Calculated properties

With DFT (r2SCAN), we obtain for Na on C's site in 3C-SiC (F-43m) a number of unpaired electrons in the +3 charge state of 0.0, a number of unpaired electrons in the +2 charge state of 1, a number of unpaired electrons in the +1 charge state of 0.0, a number of unpaired electrons in the 0 charge state of 1, an on-site magnetic moment of Na in the +2 charge state, integrated over the PAW sphere of 0.00 μB and an on-site magnetic moment of Na in the 0 charge state, integrated over the PAW sphere of 0.01 μB.

Calculations on Ce_Si in α-Si3N4 (6c Wyckoff site, 4 N neighbors, mean distance 1.74 Å) with DFT (r2SCAN) (remark: the spin is unsure) yield a number of unpaired electrons in the +1 charge state of 1, a number of unpaired electrons in the 0 charge state of 0.0, a number of unpaired electrons in the -1 charge state of 1, a number of unpaired electrons in the -2 charge state of 2, an on-site magnetic moment of Ce in the +1 charge state, integrated over the PAW sphere of 0.12 μB and an on-site magnetic moment of Ce in the -1 charge state, integrated over the PAW sphere of 0.96 μB.